Calculations on Cu16Mg7PtSi8Se24S8 in Cm with r²SCANh yield a computed energy gap of 0.84 eV.
Calculations on Pa5N7Te3 in P4/nmm with r2SCAN yield an average volume per atom of 17.9 Å3/atom.
Calculations on Sc2HfC3 (112) in Immm with the study of adsorption in HSE06+D4 (starting from r²SCAN's structures) yield an O adsorption energy (HSE06+D4) of -2.88 eV.
With r2SCAN, we obtain for Zr8CoNi3Pd4Sn8 in I-4m2 a formation energy from the elements of -0.76 eV/atom.
With r²SCAN+rVV10, we obtain for SnSb6 in R-3m a density of 7.00 g/cm³, a formation energy with respect to competing phases of 49 meV atom⁻¹, a cohesive energy (E_coh) of 2.85 eV/atom and a total density of states (TDOS) at EF of 0.54 per eV per atom.
With HSEsol, we obtain for CsNa2Ge3S6 in P-1 a magnetic moment of 0.00 Bohr magnetons per atom.
Calculations on Zr6Al4N3 in Cmcm with r2SCAN yield a formation energy from the elements of -1.13 eV/atom.
With derived from HSE06, and from the study of self-trapping (r²SCAN, with the carrier's self-interaction removed), we obtain for Na3Ge5TaO14 in P321 a computed bandgap minus the depth of the self-trapped hole (STH) level of 0.84 eV.
With r²SCAN+rVV10, we obtain for the (20-1) surface of InTe in C2/m (against: TiO2) an ionisation potential from a semi-local functional of 5.00 eV and a CBM depth below vacuum (semi-local functional) of 4.01 eV.
Calculations on V2Ru2OsTe in I-4m2 with r2SCAN yield a density of 9.55 g/cm³, a cohesive energy (E_coh) of 5.63 eV/atom and a total density of states (TDOS) at EF of 0.293 per eV per atom.
Calculations on Ni3Ir2Zn4GeSb in Cmmm with r2SCAN yield an average volume per atom of 14.6 Å3/atom.
Calculations on GeSi8C9 in P3m1 with r²SCAN+rVV10 yield a bulk modulus B of 226 GPa.
Calculations on LiCa7Cu16O32 in P1 with r²SCAN+U yield a computed energy gap of 0.00 eV.
With r2SCAN, we obtain for Fe3GaB4 in Pmmm a formation energy from the elements of -0.08 eV/atom.
Calculations on SrMgB2O5 in C2/c with HSE06 yield a computed minimum direct band gap of 7.06 eV.
Calculations on Li3Ba5Ag2Te5F5 in P2/c with HSE06 yield a computed energy gap of 3.21 eV.